HSE run on diamond cubic Si [#227], Mo_i, in its lowest form at each charge finished: (+1/0) charge transition level above the VBM = 0.30 eV, pressure coefficient of the energy separation from the VBM up to the (+1/0) level = -14 meV/GPa, d[EC − ε(+1/0)]/dP = -4 meV/GPa [lab value: Si (Fd-3m): defect level above the valence band 0.28 eV (single crystal, for Mo, single donor, interstitial Mo, average of several groups' results)]
harmonic transition-state theory on RPBE//rev-vdW-DF2 run on NHN(a) → NH(a) + N(a) on the Ru(0001) facet finished: log10(kf/s⁻¹) at 200 °C = 5.6, log10(kf/s⁻¹) at 300 °C = 6.9, log10(kf/s⁻¹) at 400 °C = 7.9, log10 of the backward rate constant in site⁻¹ s⁻¹ at 300 °C and unit coverages = -11.4
rev-vdW-DF2//r²SCAN+rVV10 run on atomic O adsorbed on hydroxylated monoclinic HfO2(-111), with 2.3 terminal OH, 2.3 bridging OH and 2.3 H2O per nm², coverage 0.76 per nm² (remark: not checked against measurements) finished: adsorption energy E_ads (negative = exothermic) = -2.73 eV, binding energy relative to ½ O2 (negative = more stable than ½ O2) = 0.35 eV
DD-r²SCAN run on InGaZnO4 (indium gallium zinc oxide) [#10], Ir_Ga, with its cations ordered, net spin 0 μB at charge +2 and 1 μB at charge +1 finished: generalised configuration coordinate offset ΔQ between the +2 and +1 charge states = 2.92 amu^½ Å, largest shift in atomic position between the relaxed +2 and +1 charge states = 0.18 Å
ωB97M-V/SMD//B3LYP-D4 run on aqueous cleavage of the Si-O bond of Si(OSiH3)F2-OSiH3 (a cluster model of SiO2) by water (helped by NH4⁺), 3 further explicit waters, etchant at 1 mol/L, associative path (remark: this method missed its lab check; the change with temperature is unreliable) finished: effective activation Gibbs energy at 80 °C (maximum rise above the lowest preceding minimum, reactants included) = 66.9 kJ mol⁻¹, log10 of the pseudo-first-order Eyring rate constant per bond in s⁻¹ at 80 °C and 1 mol/L etchant = 3.0
optB88-vdW//r²SCAN+rVV10 run on amorphous Al2O3 surface bearing 7.2 OH groups per nm², reaction [C2H5S]* + Mo(CO)6 → [C2H5S]Mo(CO)5* + CO at a full inhibitor layer of ethanethiol (bound by EtSH + OH* → C2H5S* + H2O; 4.5 per nm²), less one molecule per cell,, 1.11 nm² cell (remark: not checked against measurements; one patch of a glass that a learned potential made; the slab has a lower form) finished: apparent barrier (transition state vs. separated reactants) = 0.47 eV, activation energy Ea referenced to the adsorbed state = 1.30 eV, E(adsorbed products) − E(separated reactants) = -0.19 eV, reaction energy from the separated reactants to the separated products = 0.08 eV
r²SCAN-D4//ωB97X-D3(BJ) run on the gas-phase dissociation Ga(vinyl) → Ga + C2H3 (remark: not checked against measurements) finished: BDE at 0 K = 2.85 eV
RPBE on rescaled r²SCAN geometries run on TiSi2 (titanium silicide) [#70], S bound to the Si vacancy, S next to 5 Ti and 7 Si, including the vacancy's formation, S taken from H2S with release of H2, removed Si referred to the pure element (remark: not checked against measurements) finished: E_sol (no ZPE) = 0.36 eV, solution energy with zero-point vibrational energy (ZPVE) evaluated at the r2SCAN level = 0.27 eV